DFT results

PBEsol run on 4H-SiC(0001):OH (1 OH per top Si), band of the O-H stretch of hydrogen-bonded OH bonded to Si (the highest in wavenumber of 3 such; 3 modes per cell) at the reacting site after the step O-H* + HfCl4 → O-HfCl3* + HCl, 1.0 nm² surface cell (remark: an idealized termination; the product may have lower forms) finished: intensity-weighted average harmonic wavenumber = 3473 1/cm
r2SCAN+rVV10 run on alpha-quartz SiO₂(10-10) carrying 7.6 vicinal silanols per square nanometre, gain peak (mostly the O-H stretch of OH bonded to Si) in the infrared difference spectrum (after less before, reacting groups only, field normal to the surface, 20 cm-1 line width) of the step O-H* + HfCl4 → O-HfCl3* + HCl, 1.3 nm² surface cell (remark: such values missed their lab check in r2SCAN+rVV10; the product may have lower forms) finished: harmonic vibrational frequency = 3792 1/cm
r2SCAN+rVV10 run on hydroxylated (-111) surface of monoclinic HfO₂ with 2.3 terminal OH/nm² and 2.3 bridging OH/nm², band of the antisymmetric Hf-O stretch of O bonded to four Hf (mixed with the Hf-O stretch of OH bonded to two Hf; one mode per cell) at the reacting site after the step O-HfCl3* + H2O → O-HfCl2(OH)* + HCl (earlier: HfCl4 binds at O-H and loses Cl as HCl), 1.3 nm² surface cell (remark: such values missed their lab check in r2SCAN+rVV10; the product may have lower forms; less sure, as it couples to atoms that were held) finished: harmonic vibrational frequency = 517 1/cm, harmonic vibrational frequency upon H-to-D isotopic substitution = 506 1/cm
rev-vdW-DF2 run on bare W(110), band of the bend of CH bonded to two C and Ru (mixed with the C-C stretch of CH bonded to two C and Ru; the 4th highest in wavenumber of 6 such; 2 modes per cell) at the reacting site after the step RuCp2 → Ru(C5H5)* + C5H5*, 1.1 nm² cell (remark: such values missed their lab check in r2SCAN+rVV10; the product may have lower forms) finished: intensity-weighted average harmonic wavenumber = 994 1/cm
rev-vdW-DF2 run on otherwise clean Si(001)-2×1, band of the bend of SiH bonded to two Si and Sn (the lower in wavenumber of 2 such; one mode per cell) at the reacting site before the step H* + H* → H2(g) (at the two atoms of one dimer (Si-H and Sn-H)), 2.4 nm² cell finished: harmonic vibrational frequency = 542 1/cm
rev-vdW-DF2 run on Ge(100)-(2×1), with one SH and one H on each dimer, and every SH on the same side of the row, band of the Ge-S stretch of S bonded to Ge and Hf (mixed with the Hf-S stretch of S bonded to Ge and Hf; one mode per cell) at the reacting site after the step S-H* + HfCl4 → S-HfCl3* + HCl, 1.3 nm² cell (remark: the product may have lower forms) finished: harmonic vibrational frequency = 355 1/cm
RPBE at r2SCAN's lattice run on hexagonal La₂O₃ (space group P-3m1), (V_O–Si_La) defect complex, charge +2, at a 6-fold site of O, C1 but nearly Cs symmetry, local vibrational mode: the 3rd highest of 4, mostly of atoms other than the defect's Si (remark: its lab check passed, but had no case like this) finished: harmonic frequency = 768 1/cm
rev-vdW-DF2 run on pristine Ru(0001) slab, band of the symmetric C-H stretch of CH3 bonded to three Ru (one mode per cell) at the reacting site after the step InMe3 → InMe2* + Me*, 1.0 nm² surface cell (remark: such values missed their lab check in r2SCAN+rVV10; the product may have lower forms) finished: harmonic vibrational frequency = 2693 1/cm
r2SCAN+rVV10 run on bare α-Al₂O₃(0001) slab, band of the C-H stretch of CH3 bonded to N (the lower in wavenumber of 2 such; 4 modes per cell) at the reacting site after the step SiMe2(NMe2)2 → SiMe2(NMe2)* + NMe2*, 1.4 nm² surface cell (remark: such values missed their lab check in r2SCAN+rVV10; other bonds also changed, which the equation doesn't show; the product may have lower forms) finished: intensity-weighted average harmonic wavenumber = 2881 1/cm, anharmonic frequency (Morse estimate) = 2752 1/cm, harmonic vibrational frequency upon H-to-D isotopic substitution = 2100 1/cm
r2SCAN+rVV10 run on amorphous InGaZnO4 with 6.9 OH per nm², band of the bend of OH bonded to Ga and In (mixed with the bend of NH bonded to C and Si; the lower in wavenumber of 2 such; one mode per cell) at the reacting site before the step O-SiH2(NHtBu)* + H2O → O-SiH2(OH)* + tBuNH2 (earlier: SiH2(NHtBu)2 binds at O-H and loses NHtBu as tBuNH2), 1.2 nm² cell (remark: such values missed their lab check in r2SCAN+rVV10; one small patch, and a learned potential made the glass) finished: harmonic vibrational frequency = 678 1/cm
PBEsol run on pristine Mo(110) slab, band of the C-H stretch of CH3 bonded to Mo and Si (the highest in wavenumber of 3 such; 2 modes per cell) at the reacting site before the step F* + SiMe3* → SiMe3F (earlier: SiMe3F dissociates at its bond to F), 1.1 nm² surface cell (remark: such values missed their lab check in r2SCAN+rVV10) finished: intensity-weighted average harmonic wavenumber = 2966 1/cm
rev-vdW-DF2 run on NH₂/NH-terminated β-Si₃N₄(0001) (6.0 NH₂ nm⁻², 6.0 NH nm⁻²), band of the antisymmetric N-H stretch of NH2 bonded to Hf (the lower in wavenumber of 2 such; one mode per cell) at the reacting site after the step N-H* + N-Hf(NH2)3* → (N)2Hf(NH2)2* + NH3 (earlier: HfCl4 binds at N-H and loses Cl as HCl, then NH3 replaces the grafted group's Cl with NH2, releasing HCl (three times)), 1.5 nm² surface cell (remark: such values missed their lab check in r2SCAN+rVV10; the product may have lower forms) finished: harmonic vibrational frequency = 3434 1/cm
r2SCAN+rVV10 run on pristine Ir(111) slab, band of the Ir-H stretch of IrH bonded to 9 Ir and Si (one mode per cell) at the reacting site after the step SiH2Cl* → SiH2* + Cl* (earlier: SiH2Cl2 dissociates at its bond to Cl), 1.0 nm² surface cell (remark: such values missed their lab check in r2SCAN+rVV10; one H had left the Si atom beforehand, which the equation doesn't show; the product may have lower forms) finished: harmonic vibrational frequency = 2156 1/cm, anharmonic frequency (Morse estimate) = 2075 1/cm, harmonic vibrational frequency upon H-to-D isotopic substitution = 1528 1/cm
rev-vdW-DF2 run on bare Cu(111), band of the antisymmetric deformation of CH3 bonded to Si (mixed with the antisymmetric deformation of CH3 bonded to N; umbrella of CH3 bonded to N; 7 modes per cell) at the reacting site after the step SiMe3(NMe2) → SiMe3* + NMe2*, 0.9 nm² cell (remark: such values missed their lab check in r2SCAN+rVV10; the product may have lower forms) finished: intensity-weighted average harmonic wavenumber = 1391 1/cm
PBEsol run on GaN(10-10), with one F on each top Ga and one H on each top N, band of the antisymmetric Ga-N stretch of NH bonded to three Ga (11 modes per cell), 1.0 nm² surface cell (remark: less sure, as it couples to atoms that were held) finished: intensity-weighted average harmonic wavenumber = 575 1/cm
r²SCAN run on AlN, (Ca_Al–B_Al) defect complex, charge 0, Cs symmetry, local vibrational mode: the 2nd highest of 2 (remark: may lie within the host's longitudinal optical band) finished: harmonic frequency = 930 1/cm, harmonic LVM frequency for ¹⁰B instead of ¹¹B at the defect B site = 953 1/cm